{"compound": "Y2Ni4ZnAs3", "space_group": "C222", "system": "substitutional gold impurity at the nickel site (AuNi) (site 2 of 3), 1 of 12 replaced", "method": "r2SCAN+rVV10", "density of states within about 0.4 eV of the Fermi energy [states/eV per atom]": 0.492}
{"compound": "Ni5GeSi", "space_group": "P4/mmm", "system": "substitutional gallium impurity at the germanium site (GaGe), 1 of 4 replaced", "method": "hybrid DFT (HSE06)", "density of states within about 0.4 eV of the Fermi energy [states/eV per atom]": 0.266}